First-principles data

a-InLaO_x (In:La = 5:1) by DFT (r2SCAN) (remark: a learned potential made the glass; not checked against measurements) → mean effective mass of electrons 0.262 m₀, high-frequency dielectric constant 4.47, density 6.82 g/cm³